Computed values

| crystal | space group | system | theory | highest long-lived on-site d-electron moment in the paramagnetic (PM) phase [Bohr magnetons] | max. instantaneous d moment [Bohr magnetons] |
|---|---|---|---|---|---|
| AgMnSe2 (silver manganese selenide) | P-3m1 | (11-20) facet, 7.5 Å thick layer | PBEsol+DMFT | 4.051 | 4.156 |